Calculated properties

compound; system; theory; remark; largest depth attained by Kr along the inward normal from the uppermost host atom (negative above it) [Å]; smallest projectile–Br internuclear distance during the collision [Å]; smallest projectile–Si internuclear distance during the collision [Å]; maximum recoil energy of any Si target atom [eV]; maximum recoil energy of any Br target atom [eV]
Si(100)-2×1 fully covered by Br-Si-Si-Br dimers; one impact of a neutral 25 eV Kr atom, incident along the normal, on a line that passes 0.93 Å from Br 2.1 Å above the top and 0.70 Å from Si at the top, slab at 0 K; r2SCAN molecular dynamics; one trajectory, not a mean; -1.54; 1.87; 2.57; 1.72; 13.57